DFT (r2SCAN) predicts that ordered AlP0.4As0.6 (space group Imm2) has a volume of 21.9 A^3/atom.
DFT (r2SCAN) predicts that Rh15Ir2Pt19 (space group P-1) (far pair) has a shortest Ir–Ir distance of 4.707 Å.
r2SCAN+rVV10 predicts that Ca3SnGe5P6 (space group Cm) has a reflectance R at λ = 589 nm of 44.15 %, a refractive index at a wavelength of 589 nm of 4.471, a k (589 nm) of 1.445, a refractive index at a wavelength of 193 nm of 0.654 and a k (193 nm) of 2.346.
DFT-PBEsol predicts that a substitutional Rh impurity at the Sr site in strontium metasilicate (space group Pm-3m) (1 in 8) (remark: doubtful) has a theoretical largest energy gap near the Fermi level of 1.497 eV.
hybrid DFT (HSE06) gives HfBi3 (space group Cmcm) an elastic Debye temperature θD of 169.2 K.
MGGAC predicts that FeC6N6H8O2 (space group C2/m) has a largest local spin magnetic moment μ_spin of 3.723 μB.
DFT (r2SCAN) gives a substitutional Bi impurity at the Ge site in Pd2Ge (space group I4/mmm) (1 in 8) a substitution energy of 1.41 eV.
DFT (r2SCAN) predicts that the (010) surface of MgYRh (space group Pnma) (8.1 Å film) has a work function Φ of 3.37 eV.